Calculated properties

Crystal, Case, Theory, Remark, Result
amorphous Al2O3 with 7.2 OH/nm², "reaction O-H* + HfCl4 → O-HfCl3* + HCl at a full inhibitor layer of ethanol (bound by EtOH + OH* → C2H5O* + H2O; 5.4 per nm²), 1.11 nm² periodic slab, gas held at 10 Pa", transition-state theory on HSE06-D3(BJ)//r²SCAN+rVV10, not checked against measurements; one patch of a glass that a learned potential made; the slab has a lower form; with estimated vibrations, "log10 of the net rate per site in s⁻¹ at 150 °C, ignoring competing reactions -1.0; log10 of the net rate per site in s⁻¹ at 250 °C, ignoring competing reactions -0.8; log10 of the net rate per site in s⁻¹ at 350 °C, ignoring competing reactions -0.7"
amorphous SiO2 with 4.1 OH/nm², "reaction Ru(acac)2(CO)2 → Ru(acac)2(CO)* + CO (Ru(acac)2(CO)2 = bis(acetylacetonato)dicarbonylruthenium) at a full inhibitor layer of acetic acid (bound by AcOH + OH* → C2H3O2* + H2O; 3.4 per nm²), 1.45 nm² periodic slab, gas held at 10 Pa", transition-state theory on ωB97M-V//r²SCAN+rVV10, not checked against measurements; an unconfirmed saddle; crowded by its periodic images; one patch of a glass that a learned potential made; the separated products may be too high; the slab has a lower form; with estimated vibrations, "log10 of the net rate per site in s⁻¹ at 150 °C, ignoring competing reactions -11.3; log10 of the net rate per site in s⁻¹ at 250 °C, ignoring competing reactions -9.9; log10 of the net rate per site in s⁻¹ at 350 °C, ignoring competing reactions -8.9"
amorphous Si3N4 with 4.3 NH2 and 4.3 NH per nm², "reaction N-H* + Mo(NtBu)2(NMe2)2 → N-Mo(NtBu)2(NMe2)* + HNMe2 (Mo(NtBu)2(NMe2)2 = bis(tert-butylimido)bis(dimethylamido)molybdenum) at a full inhibitor layer of acetylacetone (enol) (bound by Hacac + NH2* → C5H7O2* + NH3; 3.4 per nm²), less one molecule per cell,, 1.16 nm² cell, gas at 10 Pa", transition-state theory on rev-vdW-DF2//r²SCAN+rVV10, "not checked against measurements; crowded by its periodic images; from a constrained structure, not a true saddle; its edge-sharing tetrahedra may be unusually reactive; one patch of a glass that a learned potential made; the slab has a lower form; with estimated vibrations", "log10 of the net rate per site in s⁻¹ at 150 °C, ignoring competing reactions -37.0; log10 of the net rate per site in s⁻¹ at 250 °C, ignoring competing reactions -30.9; log10 of the net rate per site in s⁻¹ at 350 °C, ignoring competing reactions -26.8"
bare TiN(100) slab, "reaction AlMe2(OiPr) → C5H12AlO* + H* (by C-H scission, with the H going to the surface's N; AlMe2(OiPr) = isopropoxodimethylaluminium), 1.16 nm² periodic slab, gas held at 10 Pa", transition-state theory on rev-vdW-DF2//r²SCAN+rVV10, "this method missed its lab check on sticking probabilities; the product can fall back, so it assumes a further step that takes 1 s", "log10 of the net rate per site in s⁻¹ at 150 °C, ignoring competing reactions -15.6; log10 of the net rate per site in s⁻¹ at 250 °C, ignoring competing reactions -12.8; log10 of the net rate per site in s⁻¹ at 350 °C, ignoring competing reactions -10.8; log10 of the net rate per site in s⁻¹ at 450 °C, ignoring competing reactions -9.6"
bare Ru(0001) surface, "reaction Ru(dmbd)(CO)3 → Ru(dmbd)(CO)2* + CO* (Ru(dmbd)(CO)3 = tricarbonyl(2,3-dimethylbutadiene)ruthenium) at a full inhibitor layer of acetic acid (bound by AcOH → C2H3O2* + ½ H2; 7.6 per nm²), 1.57 nm² periodic slab, gas held at 10 Pa", transition-state theory on optB88-vdW//r²SCAN+rVV10, "not checked against measurements; a surface atom is drawn up, over an unknown barrier; from a constrained structure, not a true saddle; other bonds change too; the final products' energy is unknown; the inhibitors move aside, over an unknown barrier; the top may be a constrained point on the way into the layer; with estimated vibrations", "log10 of the net rate per site in s⁻¹ at 150 °C, ignoring competing reactions -57.9; log10 of the net rate per site in s⁻¹ at 250 °C, ignoring competing reactions -47.4; log10 of the net rate per site in s⁻¹ at 350 °C, ignoring competing reactions -40.2"
amorphous HfO2 with 6.7 OH/nm², "reaction O-H* + HfCp(NMe2)3 → O-Hf(C5H5)(NMe2)2* + HNMe2 (HfCp(NMe2)3 = (cyclopentadienyl)tris(dimethylamido)hafnium) at a full inhibitor layer of ethanethiol (bound by EtSH + OH* → C2H5S* + H2O; 3.3 per nm²), 1.19 nm² periodic slab, gas held at 10 Pa", transition-state theory on HSE06-D3(BJ)//r²SCAN+rVV10, "not checked against measurements; a surface atom is drawn up, over an unknown barrier; an unconfirmed saddle; one patch of a glass that a learned potential made; with estimated vibrations", "log10 of the net rate per site in s⁻¹ at 150 °C, ignoring competing reactions -1.9; log10 of the net rate per site in s⁻¹ at 250 °C, ignoring competing reactions -2.4; log10 of the net rate per site in s⁻¹ at 350 °C, ignoring competing reactions -2.7"
bare W(110), "reaction MoCp2H2 → MoH(C5H5)2* + H* (MoCp2H2 = bis(cyclopentadienyl)dihydridomolybdenum) at a full inhibitor layer of acetic acid (bound by AcOH → C2H3O2* + ½ H2; 7.4 per nm²), 1.48 nm² cell, gas at 10 Pa", transition-state theory on optB88-vdW//r²SCAN+rVV10, "not checked against measurements; from a constrained structure, not a true saddle; the final products' energy is unknown; the inhibitors move aside, over an unknown barrier; with estimated vibrations", "log10 of the net rate per site in s⁻¹ at 150 °C, ignoring competing reactions -57.6; log10 of the net rate per site in s⁻¹ at 250 °C, ignoring competing reactions -46.8; log10 of the net rate per site in s⁻¹ at 350 °C, ignoring competing reactions -39.4"